Crystal & System & Functional & Remark & ΔE$_a$,app (covered − clean), with gas-phase reference states [eV] \\
\hline
the reaction Rh(C2H4)2(acac)* → Rh(CH3C(O)CHC(CH2)O)(C2H4)2* + H* on Rh(111) precovered with 11.4 Al per nm² & 1.57 nm² cell, acac: acetylacetonate & r²SCAN+rVV10//rev-vdW-DF2 & the same calculation in rev-vdW-DF2 missed its lab check on clean surfaces' barriers; the layer has a lower arrangement that the search missed; the barrier may be far too high, as the path may not begin at the reactant's lowest pose; the surface itself rearranges; the search may have missed a lower arrangement of the layer; the slab's lower magnetic state isn't used; the clean surface's value is doubtful; it binds differently on the clean surface & -0.46 \\